Computed values

harmonic transition-state theory on RPBE//rev-vdW-DF2 predicts that the MoO(OH)N(a) + H(a) → MoON(a) + H2O(a) step on a β-Mo2N(001) slab with both Mo and N in the terminating layer (remark: the saddle is only one stage's, and another may be higher; DFT didn't follow the whole path) has a 200 °C forward rate constant per site at unit coverages, log10(k/s⁻¹) of -6.3, a 300 °C forward rate constant per site at unit coverages, log10(k/s⁻¹) of -2.8, a 400 °C forward rate constant per site at unit coverages, log10(k/s⁻¹) of -0.4 and a log10 of the reverse rate constant in s⁻¹ at 300 °C, per site at unit coverages of 11.0. harmonic transition-state theory on RPBE//rev-vdW-DF2 gives the reaction MoCp2Cl2* + Al* → MoCp2Cl* + AlCl* on Mo(110) (remark: further bonds break past the saddle) a 200 °C forward rate constant per site at unit coverages, log10(k/s⁻¹) of 10.0, a 300 °C forward rate constant per site at unit coverages, log10(k/s⁻¹) of 10.7, a 400 °C forward rate constant per site at unit coverages, log10(k/s⁻¹) of 11.1 and a log10 of the reverse rate constant in s⁻¹ at 300 °C, per site at unit coverages of -12.8.